When HgVSbCl6 (P312) is calculated with r2SCAN+U+rVV10, the valence band edge splitting ΔE_v between spin channels is 0.07 eV and the absolute difference between majority- and minority-spin CBM energies is 1.46 eV.
We ran r2SCAN+U on LaVF₆ (Fm3̄m, cubic) and found that its valence band edge splitting ΔE_v between spin channels is 3.49 eV and its absolute difference between majority- and minority-spin CBM energies is 1.20 eV.
When Cu₂SbCl₆ (C2, monoclinic) is calculated with r2SCAN+U+rVV10, the valence band edge splitting ΔE_v between spin channels is 0.25 eV and the absolute difference between majority- and minority-spin CBM energies is 2.58 eV.
When Cu₂GaF₆ (Pnnm, orthorhombic) is calculated with r2SCAN+U, the valence band edge splitting ΔE_v between spin channels is 1.99 eV and the absolute difference between majority- and minority-spin CBM energies is 1.56 eV.
When NaWF6 (C2/m) is calculated with r2SCAN+U, the valence band edge splitting ΔE_v between spin channels is 3.83 eV and the absolute difference between majority- and minority-spin CBM energies is 0.48 eV.
We ran r²SCAN on EuSbO₂I (Cmcm, orthorhombic) and found that its valence band edge splitting ΔE_v between spin channels is 2.68 eV and its absolute difference between majority- and minority-spin CBM energies is 0.09 eV.
We ran r2SCAN+rVV10 on C₉H₁₄EuN₃O₁₀S₃ (P1̄, triclinic) and found that its valence band edge splitting ΔE_v between spin channels is 0.01 eV and its absolute difference between majority- and minority-spin CBM energies is 3.35 eV.
When Co₂Fe₃W(PO₄)₆ (R3, rhombohedral) is calculated with r2SCAN+U, the valence band edge splitting ΔE_v between spin channels is 0.83 eV and the absolute difference between majority- and minority-spin CBM energies is 0.21 eV.
We ran r2SCAN+U+rVV10 on Cs₂MnI₂Br₄ (I4/mmm, tetragonal) and found that its valence band edge splitting ΔE_v between spin channels is 0.02 eV and its absolute difference between majority- and minority-spin CBM energies is 2.63 eV.
When Ca₅Cr₃O₁₃ (P1, triclinic) is calculated with r2SCAN+U, the valence band edge splitting ΔE_v between spin channels is 0.13 eV and the absolute difference between majority- and minority-spin CBM energies is 0.09 eV.
When EuCdB5O10 (P21/c) is calculated with r²SCAN, the valence band edge splitting ΔE_v between spin channels is 0.04 eV and the absolute difference between majority- and minority-spin CBM energies is 3.97 eV.
We ran r2SCAN+U on Na₂CeVF₈ (P2/m, monoclinic) and found that its valence band edge splitting ΔE_v between spin channels is 3.84 eV and its absolute difference between majority- and minority-spin CBM energies is 1.21 eV.
When MgMn₂(PO₄)₂F₂ (P1, triclinic) is calculated with r2SCAN+U, the valence band edge splitting ΔE_v between spin channels is 0.86 eV and the absolute difference between majority- and minority-spin CBM energies is 2.04 eV.
We ran r2SCAN+U on Sr2FeF6 (P21/c) and found that its valence band edge splitting ΔE_v between spin channels is 1.53 eV and its absolute difference between majority- and minority-spin CBM energies is 0.26 eV.
When C₂₆H₂₄CuF₂N₄O₈ (P1̄, triclinic) is calculated with r2SCAN+rVV10, the valence band edge splitting ΔE_v between spin channels is 0.32 eV and the absolute difference between majority- and minority-spin CBM energies is 0.77 eV.
We ran r2SCAN+U on RbFe(SeO₄)₂ (P321, trigonal) and found that its valence band edge splitting ΔE_v between spin channels is 0.03 eV and its absolute difference between majority- and minority-spin CBM energies is 1.69 eV.